Calculated properties

| compound | symmetry | method | remark | result |
|---|---|---|---|---|
| BeZn3O4 | I-42m | DFT-r2SCAN | signs depend on the cell's orientation | electronic contribution to the electro-optic coefficient r63 -1.34 pm/V; electronic contribution to the electro-optic coefficient r41 -1.34 pm/V |
| AgPdSrBa | Amm2 | DFT-r2SCAN | - | critical temperature Tc (Coulomb pseudopotential μ* = 0.10) 0.00 K; critical temperature Tc (Coulomb pseudopotential μ* = 0.16) 0.00 K |